{"formula": "hexagonal W₃MoSe₂Te₆", "sg": "P6̄m2", "case": "neutral Se on the Te site (SeTe) (site 1 of 3), 36-atom cell, from the pure elements", "xc": "rVV10", "formation energy [eV]": -0.71}